Simulation summary

2H-aluminum nitride, Sc–Li complex (Sc_Al–Li_Al), charge +1, spin 3/2, about Cs symmetry, nucleus: N with 3 Al at 1.89 to 1.92 Å and 1 Li at 2.07 Å, 3.53 Å from the atom with the most spin, mean of 2 alike by PBEsol on HSE06 geometries => ¹⁴N Fermi contact hyperfine constant 4.17 MHz, dipolar hyperfine coupling T of ¹⁴N (A∥ = A_iso + 2T) 8.28 MHz, ¹⁴N quadrupole coupling constant e²qQ/h 3.72 MHz, N↑ − N↓ in the atom's Voronoi cell 0.563 electrons
clean (110) surface of AlSb, reaction GaCl3(g) → GaCl2* + Cl* (dissociative adsorption; GaCl2 goes to the Sb atom and Cl to the Al atom) at two bonded surface atoms (bare Al and bare Sb), 1.61 nm² simulation cell by ωB97M-V//r2SCAN+rVV10 (remark: not checked against measurements; other bonds change too) => energy of the product relative to the separated reactants -2.15 eV
MgZnO2 (Pmc21) with In on 12.5% of the Zn sites (2.6×10²¹ cm⁻³), ordered alloy, periodic array of neutral dopants, at the undoped r2SCAN lattice, no spin-orbit coupling by TASK on r2SCAN geometries (remark: not checked against measurements; the Fermi level is uncertain) => EF − E_CBM 1.246 eV
glassy In2O3, O atom (bonded to 4 In; 2.72 Å from the defect) at interstitial H (charge +1; as a hydroxyl; nearest metals In at 2.5 Å, In at 2.6 Å, In at 2.7 Å, In at 2.8 Å and In at 3.0 Å) by LAK on r2SCAN geometries (remark: such values missed their lab check; a learned potential made the glass; the sign means little, as η is near 1) => ¹⁷O quadrupole coupling constant (C_Q) -0.82 MHz
α-MoO3(010)-supported Mo_6 cluster (bare support), best structure from the search, no reaction with the substrate by DFT (PBEsol) (remark: the same calculation in r2SCAN+rVV10 missed its lab check; an atom lies within the surface; a larger cell may hold a lower, longer shape) => binding energy per atom relative to isolated adatoms (positive = bound) 0.24 eV, single-atom removal energy, referenced to an isolated adatom on the surface -0.26 eV, E_form per atom (vs. bulk metal) 1.03 eV, mean adsorption energy per atom relative to free atoms (positive = exothermic) 6.09 eV, binding energy relative to separate adsorbed clusters of 3 and 3 atoms (positive if bound) -1.38 eV
V_Si near the interface of coherently strained Si on Si0.75Ge0.25(001), 7.6 Å from interface 1 on the Si0.75Ge0.25 side, at a site with 1 Ge and 3 Si nearest neighbours by HSE06 hybrid DFT (remark: one site in one model; shallow levels aren't counted; a broken-symmetry spin state) => stable charge state q at EF = EV (Si0.75Ge0.25) 1 e, equilibrium charge state with EF at the conduction band edge of Si0.75Ge0.25 -2 e
diamond cubic Si [Fd-3m], Ge on Si's site next to Te on Si's site, net spin 1 μB at charge +1 and 0 μB at charge 0 by r2SCAN meta-GGA (remark: depends on the cell's size) => mass-weighted displacement ΔQ between charge states +1 and 0 0.36 amu^½ Å, largest atom displacement on changing charge state, +1/0 0.03 Å
gaseous Y(OH)2, name: dihydroxoyttrium by binary-encounter-Bethe (BEB) theory on G0W0 levels//ωB97X-D3(BJ) (remark: not checked against measurements) => total electron-impact ionization cross section at 8 eV 1.02 Å², total electron-impact ionization cross section at 10 eV 1.74 Å², total electron-impact ionization cross section at 12 eV 2.42 Å², total electron-impact ionization cross section at 15 eV 3.74 Å², total electron-impact ionization cross section at 20 eV 5.58 Å², total electron-impact ionization cross section at 30 eV 7.67 Å²
monoclinic hafnium oxide, Se substituting for O, charge -1, spin 1/2, on the O site with 3 Hf at a mean 2.08 Å, about C1 symmetry, nucleus: Hf with 7 O at 2.05 to 2.27 Å, 3.09 Å from the atom with the most spin by DD-PBE0 on HSE06 geometries (remark: hardly checked against measurements for such a metal; the orbital term is left out, and may be large; the isotropic part lacks core polarization) => isotropic hyperfine coupling constant of ¹⁷⁷Hf -20.9 MHz, dipolar ¹⁷⁷Hf hyperfine coupling constant T (A∥ = a_iso + 2T) 6.12 MHz
4H-SiC [P63mc], C on Si's site next to a vacancy of Si, on the hexagonal site of Si and the quasi-cubic site of Si, net spin 3 μB at charge -1 and 2 μB at charge -2 by HISS (remark: the spin is unsure) => mass-weighted displacement ΔQ between charge states -1 and -2 0.75 amu^½ Å, largest atom displacement on changing charge state, -1/-2 0.06 Å
amorphous indium-gallium oxide (1:2 In:Ga), O atom (bonded to 1 In and 2 Ga; 3.85 Å from the defect) at interstitial H (charge -1; as a hydroxyl; nearest metals Ga at 2.4 Å, In at 2.6 Å, Ga at 2.7 Å, Ga at 2.8 Å and Ga at 3.1 Å) by LAK on r2SCAN geometries (remark: such values missed their lab check; a learned potential made the glass; metals trap two of the electrons, and in HSE06 such forms are almost never as stable as charge +1; includes a lasting rearrangement of the glass) => ¹⁷O quadrupole coupling constant (C_Q) 4.83 MHz
interstitial Si in amorphous Ru80P20, initially placed in the largest voids and relaxed, averaged over sites by r2SCAN meta-GGA (remark: a learned potential made the glass) => net Bader charge on Si at the saddle point of the lowest-barrier jump 1.22 e, Si Bader volume in the transition state for the lowest-barrier migration hop 8.7 Å³, magnetic moment of Si at the saddle point of the lowest-barrier hop 0 μ_B, Si nearest-neighbor distance in the transition state of the easiest hop 2.25 Å
GeSe with an amorphous structure, reaction Ge-Ge + H2O → Ge-OH + H-Ge of one molecule with one Ge-Ge bond, reaction at one typical bond 2.47 Å long, with 2 Se and 2 Ge around the attacked germanium and 2 Se and 2 Ge around the outgoing one, whose remaining bonds lie 91°, 102° and 151° from the reacting bond by r2SCAN on r2SCAN+rVV10 geometries (remark: not checked against measurements; a learned potential made the glass) => energy of the pre-reaction complex relative to the gas-phase molecule and the bare glass -0.34 eV
SiCl4 adsorbate on the Si termination of NbSi2(10-12) with an existing N(CH3)2 adlayer (3.3 N(CH3)2 nm⁻²), periodic surface cell of 1.53 square nanometres by RPBE//rev-vdW-DF2 (remark: the same calculation in rev-vdW-DF2 missed its lab check on clean surfaces; the search may have missed a lower arrangement of the layer) => energy of adsorption (negative = exothermic) 0.31 eV, adsorption energy penalty vs. the clean surface (positive = weaker binding) 0.09 eV
bare anatase TiO2(101), surface Ti atom (bonded to 5 O, and to N of the adsorbate; 0.7 Å below the adsorbate-free surface's top heavy atom; one of 2 alike) beside intact adsorbed SiMe2(NMe2)2, coverage 0.86 per nm² by r2SCAN on r2SCAN+rVV10 geometries => Q_Bader of Ti (ground state) 2.29 e
gas-phase ion-pair formation e⁻ + AlMe2(NMe2) → AlMe2⁻ + NMe2⁺ (rearranged) + e⁻ by PBE0-D3(BJ)//ωB97X-D3(BJ) (remark: not checked against measurements) => thermochemical threshold Eth(0 K) 8.96 eV